Simulation summary

According to DFT (LDA), a Cu dopant on a Ge site (4-fold site) in Ge$_3$N$_4$ in I4$_1$/amd (1 in every 12 substituted) (remark: doubtful: it includes the strain energy of another functional's geometry) has a ΔE$_{sub}$ of 4.25 eV.

At the optB88-vdW level, a Mn dopant on a Zn site (site 1 of 2) in Zn$_3$Mg$_2$O$_5$ in Cm (1 in every 9 substituted) shows a net magnetic moment of the simulation cell (spin only) of 5 μ_B and a largest on-site spin moment of 4.366 μ_B.

According to DFT (r2SCAN), the (001) surface of Al$_2$GeO$_5$ in Cmcm (d$_{slab}$ = 4.7 Å) has an IP of 5.91 eV.

At the DFT (r2SCAN) level, a neutral Na interstitial in FeNaCs$_2$Br$_6$ in I4/mmm (30 atoms per supercell, pure elements as reference) (remark: not the ground state) shows a ΔE$_f$ of -1.89 eV.